When LaRh2Ge2 [I4/mmm, no. 139] is calculated with r2SCAN, the average volume per atom is 18.7 Å³/atom. When the (331) surface of SrLuPd2 [Fm-3m] is calculated with r2SCAN, the γ_surf is 0.78 J m⁻². We ran r2SCAN on WS2, doped with 10^20.23 cm⁻³ Ta, grown at 900 °C with anion share 0.3 and 10^−3.5 bar of hydrogen, annealed at 425 °C (remark: hydrogen from H2 or its compound with the anion, whichever gives it the lower chemical potential; in holes, at the solubility limit) and found that its log10 doping limit (cm⁻³) is 20.69. When SrBNCl2 [P-3m1] is calculated with r2SCAN+rVV10, the D_calc is 2.89 g/cc, the formation energy with respect to competing phases is 28 meV/atom and the cohesive energy Ec is 5.43 eV atom⁻¹.